DFT results

- InPt5As [P4/mmm, No. 123], point defect Hg_{In}, 1/4 substitution: PET-OMat-S (machine-learned potential) ΔE_sub 1.66 eV
- ordered Ge0.2Si0.8 [Cm, No. 8], point defect Sb_{Si} (site 1 of 8), 1/24 substitution: PBEsol (remark: doubtful: it includes the strain energy of another functional's geometry) ΔE_sub 1.01 eV
- WSiC2 [R3m, No. 160], point defect Ga_{Si}, 1/7 substitution: MACE-MPA-0 (machine-learned potential) ΔE_sub 1.32 eV
- ZnScInO4 [R3m, No. 160], point defect Al_{In}, 1/4 substitution: r2SCAN+D3(BJ)-ATM ΔE_sub -2.25 eV
- Be2CsBO3F2 [R32, No. 155], point defect Si_{B}, 1/4 substitution: PBE ΔE_sub 2.11 eV
- Al5GaN6 [P31m, No. 157], point defect Pb_{Al} (site 1 of 2), 1/15 substitution: PBE ΔE_sub 6.67 eV
- ZnNiSb [F-43m, No. 216], point defect Au_{Ni}, 1/8 substitution: revPBE (remark: doubtful: it includes the strain energy of another functional's geometry) ΔE_sub 0.43 eV
- Mo, point defect Mg_{Mo}, 1/32 substitution: PET-OMat-S (machine-learned potential) ΔE_sub 0.91 eV
- Ga2Al3 [C2/m], In substituting for Ga, 1 in 12: SevenNet-0 (machine-learned potential) ΔE_sub 0.44 eV
- SnSi2 [P3m1, No. 156], point defect Co_{Si} (site 6 of 8), 1/32 substitution: PBE (remark: doubtful: it includes the strain energy of another functional's geometry) ΔE_sub 1.17 eV
- α-SnO [P4/nmm, No. 129], point defect Sb_{Sn}, 1/16 substitution: LDA (remark: doubtful: it includes the strain energy of another functional's geometry) ΔE_sub 1.14 eV
- HfTi5N6 [P-1], O substituting for N (next to 2 Hf and 4 Ti), 1 in 12: r²SCAN (remark: doubtful: it includes the strain energy of another functional's geometry) ΔE_sub -1.51 eV
- ordered Mg0.4Cd0.6Te [Cm, No. 8], point defect Li_{Mg} (site 2 of 2), 1/6 substitution: PBEsol ΔE_sub 0.91 eV
- ordered W0.75Mo0.25S2 [Pmm2, No. 25], point defect P_{S} (site 1 of 4), 1/16 substitution: PET-OMat-S+D3(BJ) (machine-learned potential) ΔE_sub 1.52 eV
- Ti2SrPbO6 [P4mm, No. 99], point defect Sc_{Sr}, 1/4 substitution: PET-OMat-S (machine-learned potential) ΔE_sub -0.20 eV
- ZnGaInO4 [R3m, No. 160], point defect Ge_{Ga}, 1/4 substitution: PBEsol ΔE_sub 1.55 eV